Simulation summary

At the PBEsol level, PbCdSnS₃ [P3m1, no. 156] shows a lowest optical phonon at the zone centre (negative if imaginary) of 55.10 cm⁻¹.

At the MACE-MPA-0 (machine-learned potential) level, Ti3Cu4Ge2 [P-62m] shows a lowest optical phonon at the zone centre (negative if imaginary) of 90.89 cm⁻¹.

At the PBEsol level, Mg₄PdAl [I422, no. 97] shows a lowest optical phonon at the zone centre (negative if imaginary) of 114.8 cm⁻¹.

At the PBEsol level, Ti₃CuZn₂ [P4/mmm, no. 123] shows a lowest optical phonon at the zone centre (negative if imaginary) of 106.4 cm⁻¹.